Task: estimate the r2SCAN+rVV10 result for the reaction Si-O + NH3 → Si-NH2 + H-O of one molecule with one Si-O bond in amorphous ZrSiO4 (at one 1.64 Å bond picked for a low transition state, with the attacked Si bonded to 4 O, and the leaving O to 1 Si and 2 Zr at angles of 100° and 137° to the bond, before the molecule comes) (remark: a learned potential made the glass).
Answer: Bader charge on Si at the site of attack 3.23 e and Bader charge q(O) of the leaving atom -1.49 e